formula, space group, method, remark, result, lab value
C14 HfFe2, P63/mmc, DFT (r2SCAN), -, maximum magnetic moment on an individual atom 2.56 Bohr magnetons; volume magnetization μ0M 0.98 T; magnitude of the spin polarization at the Fermi level 15 %; energy of the lowest non-ferromagnetic order relative to the ferromagnetic state 94 meV per magnetic atom, "HfFe2 (MgCu2 type, Fd-3m): saturation moment per atom = 0.973 μB"
lithiophilite (lithium manganese phosphate), -, r2SCAN+U, -, maximum magnetic moment on an individual atom 4.24 Bohr magnetons; volume magnetization μ0M 0.00 T; energy of the lowest non-ferromagnetic order relative to the ferromagnetic state -13 meV per magnetic atom, "ordered moment = 5.2 μB (olivine, for Mn, neutron diffraction)"
FeO6PdRa2, R3m, r2SCAN+U, the magnetic order is undecided, maximum magnetic moment on an individual atom 3.77 Bohr magnetons; volume magnetization μ0M 0.33 T; energy of the lowest non-ferromagnetic order relative to the ferromagnetic state 1 meV per magnetic atom, -
cubic perovskite CoF3Tl, -, r2SCAN+U, -, maximum magnetic moment on an individual atom 2.65 Bohr magnetons; volume magnetization μ0M 0.00 T; energy of the lowest non-ferromagnetic order relative to the ferromagnetic state -36 meV per magnetic atom, -
FeNbO8V2, Cmmm, r2SCAN+U, -, maximum magnetic moment on an individual atom 3.98 Bohr magnetons; volume magnetization μ0M 0.00 T; energy of the lowest non-ferromagnetic order relative to the ferromagnetic state -33 meV per magnetic atom, -
Mn5Pt4Sb4, P-43m, DFT (PBE), -, maximum magnetic moment on an individual atom 3.88 Bohr magnetons; volume magnetization μ0M 0.61 T; magnitude of the spin polarization at the Fermi level 74 %; energy of the lowest non-ferromagnetic order relative to the ferromagnetic state -83 meV per magnetic atom, -
potassium manganese chloride (KMnCl3), P63/mmc, r2SCAN+U+rVV10, -, maximum magnetic moment on an individual atom 4.45 Bohr magnetons; volume magnetization μ0M 0.00 T; energy of the lowest non-ferromagnetic order relative to the ferromagnetic state -35 meV per magnetic atom, "KMnCl3 (orthorhombic, Pnma): ordered moment = 3.78 μB (for Mn, 1.4 K)"
MgMn4Se5, I-4, r2SCAN+rVV10, -, maximum magnetic moment on an individual atom 4.24 Bohr magnetons; volume magnetization μ0M 0.00 T; energy of the lowest non-ferromagnetic order relative to the ferromagnetic state -115 meV per magnetic atom, -
AgCrSe4Ti, Ima2, DFT (r2SCAN), -, maximum magnetic moment on an individual atom 2.94 Bohr magnetons; volume magnetization μ0M 0.00 T; energy of the lowest non-ferromagnetic order relative to the ferromagnetic state -4 meV per magnetic atom, -
CuO6Si2Sr, P-1, DFT (r2SCAN), -, maximum magnetic moment on an individual atom 0.68 Bohr magnetons; volume magnetization μ0M 0.00 T; energy of the lowest non-ferromagnetic order relative to the ferromagnetic state -5 meV per magnetic atom, -
NiO5Sr3, I4/mcm, DFT (r2SCAN), -, maximum magnetic moment on an individual atom 1.92 Bohr magnetons; volume magnetization μ0M 0.36 T; magnitude of the spin polarization at the Fermi level 100 %; energy of the lowest non-ferromagnetic order relative to the ferromagnetic state 27 meV per magnetic atom, -
Ca3Fe2O4Br2, I4/mmm, r2SCAN+rVV10, -, maximum magnetic moment on an individual atom 3.27 Bohr magnetons; volume magnetization μ0M 0.00 T; energy of the lowest non-ferromagnetic order relative to the ferromagnetic state -45 meV per magnetic atom, -
Fe3Li5O10Si2, P-1, r2SCAN+U, -, maximum magnetic moment on an individual atom 3.93 Bohr magnetons; volume magnetization μ0M 0.00 T; energy of the lowest non-ferromagnetic order relative to the ferromagnetic state -80.2 meV per magnetic atom, -
CoF4, Fdd2, r2SCAN+U, -, maximum magnetic moment on an individual atom 2.28 Bohr magnetons; volume magnetization μ0M 0.00 T; energy of the lowest non-ferromagnetic order relative to the ferromagnetic state -6.3 meV per magnetic atom, -
Mn4O8Sr, I4/m, PBE+U, -, maximum magnetic moment on an individual atom 3.16 Bohr magnetons; volume magnetization μ0M 1.12 T; magnitude of the spin polarization at the Fermi level 100 %; energy of the lowest non-ferromagnetic order relative to the ferromagnetic state 12 meV per magnetic atom, -
UOS, P4/nmm, DFT (r2SCAN), -, maximum magnetic moment on an individual atom 1.69 Bohr magnetons; volume magnetization μ0M 0.00 T; energy of the lowest non-ferromagnetic order relative to the ferromagnetic state -81.6 meV per magnetic atom, "ordered moment = 2 μB (PbFCl type, for U)"
AsCl5Mg2Mn2, P-3m1, r2SCAN+U+rVV10, -, maximum magnetic moment on an individual atom 4.43 Bohr magnetons; volume magnetization μ0M 0.00 T; energy of the lowest non-ferromagnetic order relative to the ferromagnetic state -119 meV per magnetic atom, -
Cl6MoTl2, I4/mmm, r2SCAN+rVV10, -, maximum magnetic moment on an individual atom 1.32 Bohr magnetons; volume magnetization μ0M 0.00 T; energy of the lowest non-ferromagnetic order relative to the ferromagnetic state -8 meV per magnetic atom, -
barium pernitride (BaN2), I4/mmm, DFT (r2SCAN), -, maximum magnetic moment on an individual atom 0.24 Bohr magnetons; volume magnetization μ0M 0.00 T; magnitude of the spin polarization at the Fermi level 0.0 %; energy of the lowest non-ferromagnetic order relative to the ferromagnetic state -57.9 meV per magnetic atom, -
Br3Co2Cs8S5, Cm, r2SCAN+rVV10, the magnetic order is undecided, maximum magnetic moment on an individual atom 2.30 Bohr magnetons; volume magnetization μ0M 0.00 T; energy of the lowest non-ferromagnetic order relative to the ferromagnetic state -85 meV per magnetic atom, -
CrNa2O6Re, C2/m, r2SCAN+U, -, maximum magnetic moment on an individual atom 2.25 Bohr magnetons; volume magnetization μ0M 0.00 T; energy of the lowest non-ferromagnetic order relative to the ferromagnetic state -75.7 meV per magnetic atom, -
CaCo2H6Mg, P4/mmm, DFT (r2SCAN), -, maximum magnetic moment on an individual atom 1.27 Bohr magnetons; volume magnetization μ0M 0.00 T; energy of the lowest non-ferromagnetic order relative to the ferromagnetic state -341 meV per magnetic atom, -
CsVF3, R-3m, DFT (r2SCAN), -, maximum magnetic moment on an individual atom 2.23 Bohr magnetons; volume magnetization μ0M 0.00 T; energy of the lowest non-ferromagnetic order relative to the ferromagnetic state -101 meV per magnetic atom, -
Cl2Cu5O8Se2, P-1, DFT (r2SCAN), -, maximum magnetic moment on an individual atom 0.65 Bohr magnetons; volume magnetization μ0M 0.00 T; energy of the lowest non-ferromagnetic order relative to the ferromagnetic state -22 meV per magnetic atom, -
Cu2O6TcZn, Fmmm, DFT (r2SCAN), -, maximum magnetic moment on an individual atom 0.54 Bohr magnetons; volume magnetization μ0M 0.00 T; magnitude of the spin polarization at the Fermi level 0.0 %, -
Co3Ni, Pmmn, DFT (r2SCAN), -, maximum magnetic moment on an individual atom 1.94 Bohr magnetons; volume magnetization μ0M 1.65 T; magnitude of the spin polarization at the Fermi level 51 %; energy of the lowest non-ferromagnetic order relative to the ferromagnetic state 123 meV per magnetic atom, -
Tl3CoCl5, I4/mcm, DFT (PBE), -, maximum magnetic moment on an individual atom 2.35 Bohr magnetons; volume magnetization μ0M 0.00 T; energy of the lowest non-ferromagnetic order relative to the ferromagnetic state -2 meV per magnetic atom, -
Ca5Ni2O8, Immm, r2SCAN+U, -, maximum magnetic moment on an individual atom 1.72 Bohr magnetons; volume magnetization μ0M 0.00 T; energy of the lowest non-ferromagnetic order relative to the ferromagnetic state -1 meV per magnetic atom, -
Fe2Co3RhSi2, P-4m2, r2SCAN+rVV10, -, maximum magnetic moment on an individual atom 3.17 Bohr magnetons; volume magnetization μ0M 1.49 T; magnitude of the spin polarization at the Fermi level 13 %; energy of the lowest non-ferromagnetic order relative to the ferromagnetic state 69 meV per magnetic atom, -
FeIK2O6, R-3m, r2SCAN+U, -, maximum magnetic moment on an individual atom 4.03 Bohr magnetons; volume magnetization μ0M 0.00 T; energy of the lowest non-ferromagnetic order relative to the ferromagnetic state -50 meV per magnetic atom, -
F5NiOV, P-1, r2SCAN+U+rVV10, -, maximum magnetic moment on an individual atom 1.72 Bohr magnetons; volume magnetization μ0M 0.00 T; energy of the lowest non-ferromagnetic order relative to the ferromagnetic state -4 meV per magnetic atom, -
Cl6Cs2Ta, Fm-3m, r2SCAN+rVV10, -, maximum magnetic moment on an individual atom 0.55 Bohr magnetons; volume magnetization μ0M 0.04 T; energy of the lowest non-ferromagnetic order relative to the ferromagnetic state 2 meV per magnetic atom, -